Simulation summary

compound; case; method; remark; result
the gas-phase reaction Ga(NEtMe) → GaH + MeN=CHMe; -; CCSD(T)//PBE0-D3(BJ); "not checked against measurements; the saddle lies below the separated products"; activation enthalpy at 298 K (one step) 136.2 kJ/mol
gas-phase reaction RhO2 → Rh + O2; -; r2SCAN+rVV10//PBE0-D3(BJ); "the same calculation in ωB97M-V missed its lab check on main-group barriers; the saddle lies below the separated products"; activation enthalpy at 298 K (one step) 311.7 kJ/mol
gas-phase reaction SiMe3(NHMe) → SiHMe3 + HN=CH2; -; ωB97M-V//PBE0-D3(BJ); not checked against measurements; "activation enthalpy at 298 K (one step) 336.8 kJ/mol; Gibbs energy of activation at 298 K and 1 bar (one step) 344 kJ/mol; Gibbs energy of activation at 500 K and 1 bar (one step) 348 kJ/mol; Gibbs energy of activation at 700 K and 1 bar (one step) 351 kJ/mol"
gas-phase reaction Y(OtBu)3 + NH3 → Y(NH2)(OtBu)2 + tBuOH; -; PBE0-D3(BJ); "not checked against measurements; the saddle lies below the separated products; the reactants first form a complex; the barrier from the reactants' complex may be much higher"; "activation enthalpy at 298 K (one step, from separated reactants) -38.0 kJ/mol; activation entropy at 298 K and 1 bar (one step, from separated reactants) -177 J/(mol K)"
gas-phase reaction between Zn(CH₃)₂ and atomic H yielding Zn(CH₂)(CH₃) and H₂ by abstraction; -; ωB97M-V//ωB97X-D3(BJ); this method missed its lab check on activation energies; activation enthalpy at 298 K (from separated reactants, doublet path) 33.6 kJ/mol
gas-phase reaction AlH(CH3)Cl → AlCl + CH4; -; r2SCAN-D4//PBE0-D3(BJ); "the same calculation in ωB97M-V missed its lab check on main-group barriers; the program warned about an electronic state"; activation enthalpy at 298 K (one step) 313.6 kJ/mol
gas-phase reaction between ScCl₃ and atomic H yielding ScCl₂ and HCl by abstraction; -; ωB97M-V//ωB97X-D3(BJ); "this method missed its lab check on activation energies; the saddle lies below the separated products"; activation enthalpy at 298 K (from separated reactants, doublet path) 5.8 kJ/mol
gas-phase reaction GeH3(OH) → GeH2 + H2O; -; PBE0-D3(BJ); not checked against measurements; "activation enthalpy at 298 K (one step) 231.8 kJ/mol; activation entropy at 298 K and 1 bar (one step) 3 J/(mol K)"
gas-phase conversion of WO₂Cl₂ to WO₂(NH₂NH)Cl via protonolysis by N₂H₄ with release of HCl; -; PBE0-D3(BJ)//ωB97X-D3(BJ); "the same calculation in ωB97M-V missed its lab check on activation energies; the saddle lies below the separated products"; activation enthalpy at 298 K (from separated reactants, singlet path) 4.0 kJ/mol
the gas-phase reaction ZnMe(NHtBu) → ZnMe(NH2) + Me2C=CH2; -; ωB97M(2)//PBE0-D3(BJ); not checked against measurements; activation enthalpy at 298 K (one step) 272.9 kJ/mol
gas-phase reaction Al(dmap)(CH3)2 → Al(CH3N(CH3)CH2CH(CH2)O)(CH3) + CH4; dmap: 1-dimethylamino-2-propoxide; r2SCAN-D4//PBE0-D3(BJ); the same calculation in ωB97M-V missed its lab check on main-group barriers; activation enthalpy at 298 K (one step) 259.2 kJ/mol
gas-phase reaction AlH2Et → AlH + C2H6; -; ωB97M(2)//PBE0-D3(BJ); not checked against measurements; activation enthalpy at 298 K (one step) 254.9 kJ/mol
the gas-phase silylation RhCl(CO)2 + SiH4 → Rh(SiH3)(CO)2 + HCl; -; PBE0-D3(BJ)//ωB97X-D3(BJ); "not checked against measurements; the saddle lies below the separated products"; activation enthalpy at 298 K (from separated reactants, singlet path) -4.4 kJ/mol
the gas-phase reaction Al(dmap)I2 → Al(CH3N(CH2)CH3)I2 + CH3CHO; dmap: 1-dimethylamino-2-propoxide; rev-vdW-DF2//PBE0-D3(BJ); "the same calculation in ωB97M-V missed its lab check on main-group barriers; the saddle lies below the separated products"; activation enthalpy at 298 K (one step) 238.8 kJ/mol
gas-phase reaction vtms → Si(CH2)(CH3)2 + C2H4; vtms: vinyltrimethylsilane, SiC5H12; RPBE//PBE0-D3(BJ); the same calculation in ωB97M-V missed its lab check on main-group barriers; activation enthalpy at 298 K (one step) 321.8 kJ/mol
gas-phase reaction Bi(NMe2)3 → BiH(NMe2)2 + MeN=CH2; -; ωB97M(2)//PBE0-D3(BJ); not checked against measurements; activation enthalpy at 298 K (one step) 211.8 kJ/mol
gas-phase reaction BH2(OiPr) → BH3 + Me2CO; -; CCSD(T)//PBE0-D3(BJ); "not checked against measurements; the saddle lies below the separated products"; activation enthalpy at 298 K (one step) 192.6 kJ/mol
the gas-phase reaction ZnMe(OMe) → ZnHMe + HCHO; -; ωB97M-V//PBE0-D3(BJ); not checked against measurements; "activation enthalpy at 298 K (one step) 154.6 kJ/mol; Gibbs energy of activation at 298 K and 1 bar (one step) 159 kJ/mol; Gibbs energy of activation at 500 K and 1 bar (one step) 161 kJ/mol; Gibbs energy of activation at 700 K and 1 bar (one step) 162 kJ/mol"
gas-phase abstraction MoH2Cp2 + O → MoHCp2 + OH; -; r2SCAN-D4//ωB97X-D3(BJ); "the same calculation in ωB97M-V missed its lab check on activation energies; the saddle lies below the separated products"; activation enthalpy at 298 K (from separated reactants, triplet path) -167.2 kJ/mol
gas-phase reaction Al(NMe2)3 + H2S → Al(NMe2)2(SH) + HNMe2; -; ωB97M(2)//PBE0-D3(BJ); "not checked against measurements; the reactants first form a complex; the barrier from the reactants' complex may be much higher"; activation enthalpy at 298 K (one step, from separated reactants) -6.0 kJ/mol
gas-phase reaction SnH3(NHMe) → SnH2 + MeNH2; -; ωB97M-V//PBE0-D3(BJ); not checked against measurements; "activation enthalpy at 298 K (one step) 198.1 kJ/mol; Gibbs energy of activation at 298 K and 1 bar (one step) 199 kJ/mol; Gibbs energy of activation at 500 K and 1 bar (one step) 199 kJ/mol; Gibbs energy of activation at 700 K and 1 bar (one step) 200 kJ/mol"
the gas-phase reaction SiCl2I2 → SiCl2 + I2; -; CCSD(T)//PBE0-D3(BJ); the same calculation in ωB97M-V missed its lab check on main-group barriers; activation enthalpy at 298 K (one step) 322.9 kJ/mol
gas-phase oxidative addition Mo(CH2CHCH2)Cp(CO) + CH3OH → MoH(CH2CHCH2)(CH3O)Cp(CO); -; ωB97M-V//ωB97X-D3(BJ); "this method missed its lab check on activation energies; part of the path wasn't followed, so the barrier may be higher"; activation enthalpy at 298 K (from separated reactants, singlet path) 14.0 kJ/mol
the gas-phase reaction MoF6 + cyclo[NHSiH2NHSiH2] → Mo(cyclo[NSiH2NHSiH2])F5 + HF; "second reactant: a molecular model of a silazane ring of two Si; surface modeled: silicon nitride"; PBE0-D3(BJ)//ωB97X-D3(BJ); "not checked against measurements; a structure keeps a stray imaginary mode"; activation enthalpy at 298 K (from separated reactants, singlet path) 55.0 kJ/mol
the gas-phase reaction ZnMe(NEt2) → ZnHMe + EtN=CHMe; -; ωB97M-V//PBE0-D3(BJ); not checked against measurements; "activation enthalpy at 298 K (one step) 170.0 kJ/mol; Gibbs energy of activation at 298 K and 1 bar (one step) 170 kJ/mol; Gibbs energy of activation at 500 K and 1 bar (one step) 169 kJ/mol; Gibbs energy of activation at 700 K and 1 bar (one step) 168 kJ/mol"
gas-phase reaction BiH2Br → BiH + HBr; -; r2SCAN-D4//ωB97M-V; "not checked against measurements; the products need a change of spin"; activation enthalpy at 298 K (one step) 126.6 kJ/mol
abstraction WO₂Cl₂(g) + SiH₃(g) → WO₂Cl(g) + SiH₃Cl(g); -; PBE0-D3(BJ)//ωB97X-D3(BJ); "the same calculation in ωB97M-V missed its lab check on activation energies; the saddle lies below the separated products; strong spin-orbit coupling is left out"; activation enthalpy at 298 K (from separated reactants, doublet path) -18.1 kJ/mol
gas-phase reaction SeHPh → Se + C6H6; -; PBE0-D3(BJ); "not checked against measurements; the products need a change of spin"; "activation enthalpy at 298 K (one step) 190.5 kJ/mol; activation entropy at 298 K and 1 bar (one step) -11 J/(mol K)"
the gas-phase abstraction WF6 + H → WF5 + HF; -; r2SCAN-D4//ωB97X-D3(BJ); "the same calculation in ωB97M-V missed its lab check on activation energies; strong spin-orbit coupling is left out"; activation enthalpy at 298 K (from separated reactants, doublet path) 37.9 kJ/mol
gas-phase reaction MoOCl4 + Si(NH2)(OSiH3)3 → Mo(OSi(OSiH3)3)(NH2)Cl4; "second reactant: a molecular model of an amino group on oxide; surface modeled: silicon oxynitride"; ωB97M-V//ωB97X-D3(BJ) (ωB97X-V for some structures); not checked against measurements; activation enthalpy at 298 K (from separated reactants, singlet path) 81.3 kJ/mol
the gas-phase reaction Ti(MeCp)(OtBu)3 → Ti(MeCp)(OH)(OtBu)2 + Me2C=CH2; -; ωB97M(2)//PBE0-D3(BJ); not checked against measurements; activation enthalpy at 298 K (one step) 226.4 kJ/mol
gas-phase reaction SiPh(OMe)3 + H2O → SiPh(OH)(OMe)2 + MeOH; -; CCSD(T)//PBE0-D3(BJ); "not checked against measurements; the barrier from the reactants' complex may be much higher"; activation enthalpy at 298 K (one step, from separated reactants) 97.2 kJ/mol